First-principles data

With HISS, we obtain for Sc4P3N in Pm-3m, cubic (remark: doubtful: the cell and its end members may not have kept one structure) an energy of mixing from ScN and ScP in the Fm-3m structure of 315.5 meV/atom.